Ni₂RuIr (space group Cm) by DFT-r2SCAN -> volume 12.2 Å³ per atom
Ba3IrAu (space group P21/m) by DFT-r2SCAN -> volume 36.9 Å³ per atom
Ta₃Nb₂In (space group C2/m) by DFT-r2SCAN -> volume 18.6 Å³ per atom
Hf₅B₆ (space group Cmmm) by DFT-r2SCAN -> volume 12.1 Å³ per atom
Y₃Rh₉Sn₃B₂ (space group P6̄2m) by DFT-r2SCAN -> volume 15.8 Å³ per atom
Zn5Ga7 (space group C2/m) by DFT-r2SCAN -> volume 17.3 Å³ per atom
YSc₄Rh₅ (space group P4/mmm) by DFT-r2SCAN -> volume 17.2 Å³ per atom
Sr₂Zn₃Sn (space group Fmmm) by DFT-r2SCAN -> volume 26.4 Å³ per atom
Zr₂Zn₃Ga (space group Fmmm) by DFT-r2SCAN -> volume 17.0 Å³ per atom
Pd₅Au₂Zn₂ (space group C2/m) by DFT-r2SCAN -> volume 15.1 Å³ per atom
La₂FeSnO₆ (space group R3̄) by r²SCAN+U -> volume 13.2 Å³ per atom
KCuCl₄ (space group P2₁/c) by r²SCAN+rVV10 -> volume 24.9 Å³ per atom
PtAgAu4 (space group Cmc21) by DFT-r2SCAN -> volume 17.1 Å³ per atom
Li5PuO6 (space group C2/m) by DFT-r2SCAN -> volume 9.4 Å³ per atom
SrIrAl₂ (space group R3m) by DFT-r2SCAN -> volume 23.2 Å³ per atom
Ba₂Ni₂Si (space group R3̄m) by r²SCAN+rVV10 -> volume 26.2 Å³ per atom
WMn₂Ni₉ (space group P4/mmm) by DFT-r2SCAN -> volume 11.4 Å³ per atom
TiSiS (space group P4/nmm) by DFT-r2SCAN -> volume 14.9 Å³ per atom
CsLiSeO₃·2H₂O (space group Cm) by DFT-r2SCAN -> volume 13.3 Å³ per atom
TlAg2SnBr8 (space group P-1) by r²SCAN+rVV10 -> volume 29.6 Å³ per atom
Rb₂HgV₂O₇ (space group R3̄m) by DFT-r2SCAN -> volume 19.7 Å³ per atom
P₄N₃Cl₁₁ (space group R3) by r²SCAN+rVV10 -> volume 25.5 Å³ per atom
HfTiMo4 (space group F-43m) by DFT-r2SCAN -> volume 17.4 Å³ per atom
ordered Rb₀.₂₅K₀.₇₅I (space group P2/c) by r²SCAN+rVV10 -> volume 44.4 Å³ per atom
Mn2NiGaN (space group P4/mmm) by DFT-r2SCAN -> volume 11.7 Å³ per atom
Ce6RuBr10 (space group P-1) by r²SCAN+U -> volume 36.0 Å³ per atom
Ba₃Ge₂As₄ (space group C2/c) by r²SCAN+rVV10 -> volume 31.1 Å³ per atom
Pd₃InSn₂ (space group Cmcm) by DFT-r2SCAN -> volume 20.1 Å³ per atom
Y12Pd6In (space group Im-3) by DFT-r2SCAN -> volume 26.1 Å³ per atom
Cu₂Ge₂AsP₃ (space group C2) by DFT-r2SCAN -> volume 19.2 Å³ per atom
Mn₃Sn(PO₄)₆ (space group P1) by r²SCAN+U -> volume 12.4 Å³ per atom
La₂RuOsP₂O₂ (space group P4̄m2) by DFT-r2SCAN -> volume 17.5 Å³ per atom